Computed values

1. In (I4/mmm), bct, sheared along [11-1] on (011), all other stress components zero: r²SCAN (remark: in r2SCAN the structure is unstable, or nearly so, even before it's strained) shortest In-In distance (among the unstrained crystal's neighbours, at the highest stress) 3.27 Å, longest In-In distance (among the unstrained crystal's neighbours, at the highest stress) 3.38 Å